In3BAl2Sb6 (Pmm2) was studied in PET-MAD-S 1.6 (machine-learned potential) (remark: without LO-TO splitting), where its highest-frequency Γ mode without LO–TO splitting equals 503 cm⁻¹. Within PET-OMat-S (machine-learned potential), TiFeNi2 (I4/mmm) (remark: without LO-TO splitting) is found to have a highest-frequency Γ mode without LO–TO splitting of 268 cm⁻¹. CdLi4As2 (R-3m) was studied in PET-OMAD-S (machine-learned potential) (remark: without LO-TO splitting), where its highest-frequency Γ mode without LO–TO splitting equals 400 cm⁻¹. Ta3V4 (I4/mmm) was studied in DFT-r2SCAN (remark: without LO-TO splitting), where its highest-frequency Γ mode without LO–TO splitting equals 241 cm⁻¹.